Simulation summary

Compound & Symmetry & Case & Theory & Remark & Result \\
\hline
abstraction PtCl₂(CO)₂(g) + SiCl₃(g) → PtCl(CO)₂(g) + SiCl₄(g) & - & - & r²SCAN-D4//ωB97X-D3(BJ) & the same calculation in ωB97M-V missed its lab check on activation energies; strong spin-orbit coupling is left out & activation enthalpy ΔH‡ at 298 K for the doublet pathway from isolated reactants -29.8 kJ/mol \\
cubic diamond (carbon) & - & point defect Feᵢ, charge state 0, 2 unpaired spins & GGA-PBEsol & from a small supercell, whose images affect the defect strongly & 5th to 7th shortest Fe–C interatomic distance 1.84 angstrom; k_stretch(Fe–C) for the 5th–7th nearest C 17.1 eV/Å²; 8th to 10th shortest Fe–C interatomic distance 2.00 angstrom; k_stretch(Fe–C) for the 8th–10th nearest C 8.8 eV/Å² \\
the gas-phase dissociative electron attachment e⁻ + ZnH(OEt) → ZnH + OEt⁻ & - & - & CCSD(T)//ωB97X-D3(BJ) & not checked against measurements & thermochemical threshold at 0 K 2.28 eV \\
amorphous In-Zn oxide (In:Zn = 1:2) & - & In atom (neighbours O at 2.09, 2.09, 2.09, 2.16 and 2.29 Å; nearest metal In at 3.22 Å; 3.16 Å from the defect) at an O vacancy holding one H (charge 0; as H on metal; the missing O was bonded to 1 In and 2 Zn; nearest metals Zn at 1.8 Å, Zn at 2.0 Å, In at 2.1 Å, In at 3.2 Å and Zn at 3.3 Å) & HSE06 on r²SCAN geometries & a learned potential made the glass; it may ionize in a larger cell; this form is never the stable one in HSE06 & atomic s spin population ρs in the PAW sphere 0.005 electrons; atomic p spin population (PAW sphere) 0.003 electrons; d-projected spin population within the atomic PAW sphere 0.001 electrons \\
the reaction MoOCl2* → MoOCl* + Cl* on Si-terminated hexagonal MoSi2(10-11) & - & - & rev-vdW-DF2 & - & r(Mo···Cl) of the scissile bond in the transition structure 3.15 angstrom; magnitude of the imaginary vibrational wavenumber at the saddle point, slab kept rigid 61 cm-1; net Bader charge of the adsorbate at the transition state -1.49 e; zero-point energy correction to the forward activation energy -0.01 eV \\
TaCl₄⁺ + H + 2e⁻ channel in electron ionization of gaseous TaHCl₄ & - & - & B2GP-PLYP-D3(BJ)//ωB97X-D3(BJ) & not checked against measurements & thermochemical threshold at 0 K 9.47 eV \\
RhAl (rhodium aluminide) & Pm3̄m, No. 221 & point defect Rhᵢ & GGA-PBEsol & not checked against measurements & defect formation energy (effective), E_f^eff, for the on-stoichiometry crystal at 300 °C 7.17 eV \\
V_O in an Ru(0001)/a-SiO₂/Ru(0001) stack with 1.1 extra O atoms per nm² & - & amorphous SiO₂ region, 6.0 Å away from the last atomic plane of the electrode at interface 1, bonded to 2×Si, 10.5×10¹³ cm⁻² & r²SCAN & one site in one model; not checked against measurements & formation energy at the Fermi energy of the electrode, using the O₂ molecule as the chemical potential reference 5.16 eV; ΔE_scav for O from this site to an interstitial position in the bulk-like part of the electrode (< 0 favourable) 6.11 eV; ΔE(O: this site → nearer interface), negative if favorable 1.96 eV \\
gas-phase formation of BHCl₂ and SiCl(CH₃)₃ from BCl₃ and SiH(CH₃)₃ via ligand exchange & - & - & r²SCAN-D4//ωB97X-D3(BJ) & not checked against measurements & 298 K reaction enthalpy -39.0 kJ/mol \\
gaseous PMe⁻ & - & doublet, anion of: methylphosphorus & ωB97X-D3(BJ) & - & Hirshfeld atomic charge of P -0.73 e; charge on the methyl ligand from Hirshfeld population analysis -0.27 e; Hirshfeld atomic spin population of phosphorus 0.91; sum of Hirshfeld atomic spin populations over the methyl ligand 0.10 \\
isolated neutral Be–Ge diatomic system & - & lowest electronic state found, relative to the separated-atom limit & scalar-relativistic MP2 & not checked against measurements & pair potential V(r) at r = 0.1 Å 8994.5 eV; pair potential V(r) at r = 0.125 Å 6249.6 eV; pair potential V(r) at r = 0.15 Å 4529.1 eV; pair potential V(r) at r = 0.2 Å 2573.3 eV; pair potential V(r) at r = 0.25 Å 1587.3 eV; pair potential V(r) at r = 0.3 Å 1050.7 eV \\
CH₄ adsorbed at the a-Al₂O₃ surface with an F density of 7.2 per nm² & - & molecular adsorption, coverage 0.90 nm⁻² & RPBE-D3//r²SCAN+rVV10 & not checked against measurements; one small patch, and a learned potential made the glass; the surface is metastable, as it has a lower form & E_ads (negative for stable adsorption) -0.23 eV \\